Formula	Space group	Method	Remark	Calculated VBM–CBM gap [eV]	lab value
Pb2InTe2Br	P21/m	HSE06	-	0.98	-
Cs2InAlO4	C2221	HSE06	-	4.48	-
TaNi5Be2	P4/nmm	r²SCAN	-	0.00	-
Li4Cu2SbAsS8	Cm	DD-r²SCANH with spin-orbit coupling	-	1.81	-
MgGe2O5	Cmcm	HSE06	-	4.44	-
Ag3SF	P1	HSE06	-	0.93	-
(CH4)8(CS2)	C2	r²SCAN+rVV10	-	4.11	-
Sr5Mg24Ge18	Cmmm	r²SCAN	-	0.00	-
TiO2(HF)·H2O	P-1	HSE06	-	4.69	-
α-manganese(II) orthosilicate	-	HSE06	-	3.78	-
Ag11V12IF72	P2/m	HSE06	-	1.20	-
Ba3Sn(PF6)8	Cm	HSE06+D3	-	7.21	-
thulium formate	R3m	r²SCAN+rVV10	4f levels left out	4.42	-
vacancy-ordered double perovskite caesium hafnium iodide	-	HSE06+D3	-	2.97	-
lithium aluminum telluride	Pna21	HSE06	-	3.12	-
La2Te3O12	P-3m1	r²SCAN	-	3.05	-
Ag14In6Ga7RhO28	P-3	r²SCANh	-	1.55	-
Sc2Zr9MoN12	C2/m	PBEsol	-	0.00	-
cadmium selenide	Pa-3	DD-r²SCANH with spin-orbit coupling	-	0.93	CdSe (hexagonal (α)): band gap 1.7 eV (direct)
Mg8Hg7TcSe8S8	R3m	HSE06	-	0.87	-
Rb3MnRh2Sn5O16	P-1	HSE06	-	2.88	-
Gd2Hf2O7	Fd-3m	HSE06	-	5.00	-
Ba2SiO4	P63	HSE06	-	5.99	-
Ba6Lu3MgHO9Br4	Amm2	HSEsol	-	4.83	-